{"formula": "Be3ZnSe4", "sg": "P-43m, #215", "xc": "Boltzmann equation in r²SCAN", "off-diagonal share of the lattice thermal conductivity at 300 K from r2SCAN Boltzmann transport [%]": 0.64, "lattice thermal conductivity anisotropy ratio κ_max/κ_min at 300 K (BTE, r2SCAN)": 1.00, "κ_lat along the lowest-conductivity axis (T = 300 K, BTE, r²SCAN) [W/m·K]": 28.81, "r2SCAN BTE mode-averaged phonon linewidth normalized by frequency at 300 K [%]": 0.50, "r²SCAN-calculated mean κph at 300 K [W/m·K]": 28.81}
{"formula": "β-vanadyl sulfate", "sg": "Pnma, #62", "xc": "the spin-polarised Bethe-Salpeter equation (on G0W0's levels from HSE06)", "BSE energy of the first d-d exciton [eV]": 1.22}